DFT results

rev-vdW-DF2 run on reaction Mo(Cp)* → Mo* + (Cp)* on Si-terminated tetragonal MoSi2(112) (remark: this method puts whole depositions too far uphill; the surface itself rearranges) finished: ΔrE for separately adsorbed species = 2.30 eV
optB88-vdW//rev-vdW-DF2 run on CH2CHC(O)CHCHC(ads) → CH2CHC(O)CHCC(ads) + H(ads) on the Rh(211) surface (remark: not checked against measurements) finished: ΔrE for separately adsorbed species = 0.26 eV
optB88-vdW//rev-vdW-DF2 run on the reaction CH3Cl* → CH3* + Cl* on Si-terminated HfSi(210) (axes b < c < a) (remark: not checked against measurements) finished: ΔrE for separately adsorbed species = -1.33 eV
HSE06-D3(BJ)//r²SCAN+rVV10 run on 2×1-reconstructed Si(100) with both atoms of each dimer terminated by one H apiece, reaction Si-H* + Hf(MeCp)2Me(OMe) → Si-Me* + HfH(MeCp)2(OMe) (Hf(MeCp)2Me(OMe) = methoxo(methyl)bis(methylcyclopentadienyl)hafnium), 1.18 nm² cell (remark: not checked against measurements) finished: final-state energy with products adsorbed, relative to reactants at infinite separation = -1.04 eV, reaction energy from the separated reactants to the separated products = -0.32 eV, gaseous product desorption energy = 0.72 eV
RPBE//rev-vdW-DF2 run on reaction CH3CH2CO* + O* → CH3CHCO* + OH* on the Co(0001) surface (remark: not checked against measurements) finished: ΔrE for separately adsorbed species = 0.54 eV
rev-vdW-DF2 run on CCHCCHC* → CCHC* + CHC* on Ru(0001) (remark: not checked against measurements) finished: ΔrE for separately adsorbed species = 0.12 eV
HSE06-D3(BJ)//r²SCAN+rVV10 run on non-crystalline SiO2 with 4.1 surface OH groups per square nanometer, reaction [C7H17NO2Si]H* + Hf(NMe2)4 → [C7H17NO2Si]Hf(NMe2)3* + HNMe2 (Hf(NMe2)4 = tetrakis(dimethylamido)hafnium) at a full inhibitor layer of (3-aminopropyl)triethoxysilane (bound by APTES + H* → SiC7H18NO2* + C2H6O; 1.4 per nm²), less one molecule per cell,, 1.45 nm² cell (remark: not checked against measurements; one patch of a glass that a learned potential made; other bonds change too; the slab has a lower form) finished: final-state energy with products adsorbed, relative to reactants at infinite separation = -0.87 eV, reaction energy from the separated reactants to the separated products = -0.25 eV
RPBE//rev-vdW-DF2 run on reaction TaCp(CO)4* + H* → Ta(CO)4* + CpH* on Al-terminated Al3Ta(110) (remark: this method puts whole depositions too far uphill) finished: ΔrE for separately adsorbed species = -1.32 eV
r²SCAN+rVV10 run on clean (100)-oriented TiN surface, reaction WF6 → WF5* + F* at a full inhibitor layer of acetylacetone (enol) (bound by Hacac → C5H7O2* + ½ H2; 3.4 per nm²), less one molecule per cell,, 1.78 nm² cell (remark: not checked against measurements) finished: final-state energy with products adsorbed, relative to reactants at infinite separation = -3.78 eV
rev-vdW-DF2 run on the reaction AlHF* → AlF* + H* on Al/Ir-terminated IrAl(110) (remark: this method puts whole depositions too far uphill; a bond is so stretched that an adsorbate may be little more than its pieces) finished: ΔrE for separately adsorbed species = -0.14 eV
RPBE//rev-vdW-DF2 run on the reaction CH3CH2CHC* → CH3CHCHC* + H* on Mo(110) (remark: not checked against measurements) finished: ΔrE for separately adsorbed species = -0.29 eV
r²SCAN+rVV10//rev-vdW-DF2 run on reaction Ru(Cp)* → Ru* + (Cp)* on Ru/Si-terminated CsCl-type RuSi(110) (remark: this method puts whole depositions too far uphill) finished: ΔrE for separately adsorbed species = 1.57 eV